First-principles data

Formula, Space group, Functional, Result
silver iodide, P6_3mc, an optimally tuned hybrid (PBE-based), tuned percentage of short-range HF exchange 39.8 %; spread of the Wannier function used for tuning 2.49 Å²
ZnAlAsS, R3m, r²SCAN, volume per atom 21.6 Å^3/atom